Computed values

When KMgSbCl6 (space group P312) is calculated with r2SCAN, the static k value is 9.4.
When Ta2MoNi (space group P4/mmm) is calculated with PET-OMat-S (machine-learned potential), the lowest zone-center optical phonon frequency (negative if imaginary) is 82.71 cm-1.
When SnCuBaGe2 (space group I4mm, No. 107) is calculated with PBEsol, the intrinsic resistivity at 300 K is 15.1 uOhm cm.
We ran PET-OMat-S (machine-learned potential) on B11 AuTi (space group P4/nmm, No. 129) (uniaxially strained by +2.4% along [001]) (remark: without LO-TO splitting) and found that its highest Γ-point phonon frequency is 273 cm-1.
When ordered Sn0.375Si0.125Ge0.5 (space group Cm, No. 8) (uniaxially strained by +1.5% along [001]) is calculated with r2SCAN, the longest Ge–X distance (X = first-shell neighbor) is 2.659 Å and the strain averaged over the two transverse directions is -0.337 %.
We ran PBEsol on ordered Sr0.25Ca0.75S (space group Cmmm, No. 65) (remark: doubtful) and found that its electron effective mass m* is 0.40 mₑ.
When delafossite silver aluminate (space group R-3m, No. 166) is calculated with PBEsol (remark: doubtful: it relaxed to a cell whose proportions differ from the given one's by over 8%), the bulk modulus is 171 GPa.
We ran PBEsol+DMFT on TiPtSi (space group F-43m) and found that its calculated E_gap is 0.85 eV.
When BiBeLi (space group P63mc, No. 186) is calculated with PBEsol (remark: doubtful), the static k value is 22.5.
We ran LDA on ZrCs2Cl4Br2 (space group C2/m, No. 12) and found that its calculated Eg^dir is 3.129 eV.
We ran r2SCAN on ZrTiNSe (space group P-6m2) and found that its cell volume per atom is 14.6 Å³ per atom.
When ZnIr2Zr (space group P4/mmm, No. 123) is calculated with MACE-MPA-0 (machine-learned potential), the Hill-averaged shear modulus GH is 95.00 GPa, the E_VRH is 249.0 GPa, the elastic stiffness coefficient c11 is 325.8 GPa, the elastic stiffness coefficient c12 is 158.6 GPa, the elastic stiffness coefficient c13 is 180.5 GPa and the elastic stiffness coefficient c33 is 279.8 GPa.
We ran PET-OMat-S (machine-learned potential) on CuPt5 (space group P-62m, No. 189) and found that its bulk modulus is 219 GPa.
We ran MS2 on ordered In0.25Ga0.25Al0.5As0.5Sb0.5 (space group P2, No. 3) and found that its E_form is -0.26 eV/atom.
We ran PBEsol on ordered PbSe0.8Te0.2 (space group R-3m, No. 166) (at p = 8 GPa) and found that its cell volume per atom is 26.0 Å³ per atom.
When Co2ZrGe2 (space group I4/mmm) is calculated with PBEsol, the bulk modulus is 179 GPa.
When PtMo2Nb (space group P4/mmm, No. 123) is calculated with HSE06, the calculated E_gap is 0.00 eV.
When AlGaCdSeS2Te (space group P1, No. 1) is calculated with HISS, the bulk modulus is 41 GPa.
When TlMnF6 (space group R-3) (on the lattice of TlCoF6) is calculated with rMS-RPBEl (remark: doubtful: the result may owe much to the strain of another method's geometry), the DOS within ~0.2 eV of EF is 0.132 states/eV per atom, the degree of spin polarisation around EF is 0.86 % and the maximum spin magnetic moment on a single atom is 2.610 Bohr magnetons.
When Ag2RhZr (space group I4/mmm, No. 139) is calculated with HSE06, the calculated E_gap is 0.00 eV.
We ran LDA on HgPbS (space group Pmn21) and found that its E_form is -0.28 eV/atom.
When Sr2TlInBr6 (space group R3) is calculated with MACE-MPA-0 (machine-learned potential), the elastic stiffness coefficient c44 is 7.72 GPa, the Poisson's ratio from the Hill-averaged bulk and shear moduli is 0.351, the longitudinal acoustic velocity (polycrystalline average) is 2.436 km/s, the aggregate shear-wave velocity VS is 1.166 km/s and the ΘD (elastic) is 113.7 K.
When CuAgLa2Si2 (space group P-6m2, No. 187) is calculated with LDA, the DOS within ~0.2 eV of EF is 0.540 states/eV per atom.
We ran PBEsol on ordered Mo2Sn0.5Ge0.5C (space group P-6m2, No. 187) and found that its DOS within ~0.2 eV of EF is 0.581 states/eV per atom.